{"compound": "monoclinic Mg6Cd2Zn4Te3S9", "space_group": "Pm, #6", "method": "PBEsol", "formation energy [eV per atom]": -0.9}
{"compound": "monoclinic GeWSSe3", "space_group": "Pm, #6", "method": "HSE06", "remark": "doubtful: it includes the strain energy of another functional's geometry", "formation energy [eV per atom]": -0.3}
{"compound": "tetragonal ordered Cd0.4Mg0.6Te", "space_group": "I-4m2, #119", "method": "SCAN+rVV10", "remark": "doubtful: it includes the strain energy of another functional's geometry", "formation energy [eV per atom]": -0.8}
{"compound": "Ti5C2N3", "space_group": "Immm", "method": "PBEsol", "formation energy [eV per atom]": -1.6}
{"compound": "tetragonal zirconium platinum silicide ZrPt2Si2", "space_group": "I4/mmm, #139", "method": "HSE06", "remark": "doubtful: it includes the strain energy of another functional's geometry", "formation energy [eV per atom]": -1.0}
{"compound": "orthorhombic Cr-Ru compound Cr3Ru", "space_group": "Cmcm, #63", "method": "PET-OMat-S (machine-learned potential)", "formation energy [eV per atom]": 0.1}
{"compound": "rhombohedral PdB2SiO6", "space_group": "R-3, #148", "method": "r2SCAN", "formation energy [eV per atom]": -2.1}
{"compound": "triclinic ordered Hg0.2Zn0.4Cd0.4S0.2Te0.8", "space_group": "P1, #1", "system": "P1 order with 50% unlike pairs", "method": "HSE06", "formation energy [eV per atom]": -0.5}
{"compound": "tetragonal LiAg2SbSe4", "space_group": "P-42m, #111", "method": "r2SCAN", "formation energy [eV per atom]": -0.3}
{"compound": "BeAg2SnSe4", "space_group": "I-4", "method": "MACE-MPA-0 (machine-learned potential)", "formation energy [eV per atom]": -0.4}
{"compound": "orthorhombic lead tantalum germanide PbTa5Ge6", "space_group": "Cmmm, #65", "method": "r2SCAN", "formation energy [eV per atom]": 0.1}
{"compound": "BiCuO2", "space_group": "R-3m", "method": "r2SCAN", "formation energy [eV per atom]": -0.9}
{"compound": "rhombohedral lead tin selenide PbSn4Se5", "space_group": "R-3m, #166", "method": "TM", "formation energy [eV per atom]": -0.5}
{"compound": "rhombohedral Al5N3PAs", "space_group": "R3m, #160", "method": "LAK", "remark": "doubtful: it includes the strain energy of another functional's geometry", "formation energy [eV per atom]": -0.8}
{"compound": "monoclinic bismuth selenide Bi2Se5", "space_group": "C2/m, #12", "method": "rev-vdW-DF2", "formation energy [eV per atom]": -0.1}
{"compound": "orthorhombic Sc-Ga compound Sc3Ga", "space_group": "Immm, #71", "method": "PBEsol", "formation energy [eV per atom]": -0.4}
{"compound": "monoclinic iridium tantalum oxide IrTaO4", "space_group": "P2/c, #13", "method": "SevenNet-l3i5 (machine-learned potential)", "formation energy [eV per atom]": -1.8}
{"compound": "monoclinic Ca8Te3SeH8", "space_group": "C2/m, #12", "method": "PBEsol", "formation energy [eV per atom]": -1.0}
{"compound": "rhombohedral BaSiO3", "space_group": "R-3m, #166", "method": "r2SCAN", "formation energy [eV per atom]": -3.0, "experimental value": "BaSiO3 (P212121): formation enthalpy -3.359 eV/atom (298 K)"}
{"compound": "half-Heusler TbPtBi", "method": "PBEsol", "formation energy [eV per atom]": -1.0}
{"compound": "Cs2SnCl2At2", "space_group": "I4/mmm", "method": "r2SCAN", "formation energy [eV per atom]": -1.6}
{"compound": "monoclinic HfSi3Se8", "space_group": "C2/m, #12", "method": "LDA", "remark": "doubtful: it includes the strain energy of another functional's geometry", "formation energy [eV per atom]": -0.4}
{"compound": "rhombohedral NaBrF6", "space_group": "R-3m, #166", "method": "r2SCAN", "formation energy [eV per atom]": -1.5}
{"compound": "Y4InGaN2", "space_group": "P-6m2", "method": "PBEsol", "formation energy [eV per atom]": -1.1}